First-principles data

DFT (PBEsol) predicts that CoNi2Sn4 [C2/m] has a softest optical mode frequency at q = 0 (negative if unstable) of 95.00 1/cm.